Compound, Space group, System, Method, Remark, Result
SrPtAs, P63/mmc, -, r²SCAN, -, formation energy -1.15 eV/atom
Zn2P2S6, C2/m, Vac_Zn center, r2SCAN+rVV10 with HSE06 band edges, -, transition level above valence band (0/-2) 0.44 eV; transition level below conduction band (0/-2) 2.74 eV
CuMg2GaSe4, I-42m, "Ho on Cu's site, in the growth that favours it most", r2SCAN with HSE06 band edges, further charges may be stable, formation energy with Fermi level in mid gap 1.96 eV
CaCu2S2, P-3m1, Cu_Ca center, HSE, -, transition level above valence band (0/-1) 0.07 eV; transition level below conduction band (0/-1) 2.35 eV
PbFCl-type NdOCl (001) surface, -, Cl termination above Nd, r²SCAN, -, outer atoms move out from slab middle (Cl) 0.07 Å
Sr6Al7O16F, I-42d, "F on O's site, site 16e at 0.07 0.19 0.31", r2SCAN with HSE06 band edges, -, zero phonon line (hole capture at charge -1) 4.60 eV; relaxation energy (hole capture at charge -1) 2.04 eV; emission peak if radiative (hole capture at charge -1) 2.56 eV; emission width at 300 K (hole capture at charge -1) 0.84 eV
Ba3Hf2TiO9 (01-11) surface, P-3m1, "Ba3O3 termination above Hf2TiO6, from the bulk band edges", HSE, -, electron affinity 0.12 eV
Cd4BeS5, I-4, "In_Cd center, in the growth limit that most favours this defect", r2SCAN with HSE06 band edges, further charges may be stable, formation energy with Fermi level in mid gap -0.44 eV
KSc2F7, Cmmm, Mg_Sc center, r2SCAN with HSE06 band edges, further charges may be stable, transition level above valence band (0/-1) 3.10 eV; transition level below conduction band (0/-1) 5.24 eV
SrZnPF, P4/nmm, "Sr_Zn center, in the growth limit that most favours this defect", r2SCAN with HSE06 band edges, -, formation energy with Fermi level at valence band top (charge 0) 2.46 eV
ordered Mg0.5Zn0.5O, R-3m, O_i center, r2SCAN with HSE06 band edges, further charges may be stable, transition level above valence band (0/-2) 3.83 eV; transition level below conduction band (0/-2) 0.64 eV
BiOSe, I4/mmm, "(101) surface, ending in Bi over O, from the bulk band edges", HSE, -, electron affinity 3.33 eV